DFT (PBEsol) predicts that a kink in the B step (close-packed, with a triangular microfacet) on the (111) surface of Cu in Fm-3m (unreconstructed, from the vicinal (13 15 7) surface with kinks 8.8 Å apart and terraces 7.3 Å wide) (remark: the same calculation in r2SCAN+rVV10 missed its lab check; not converged with the slab's thickness or the k-mesh) has an average thermal kink spacing estimated at 25 °C for non-interacting kinks of 48 nm.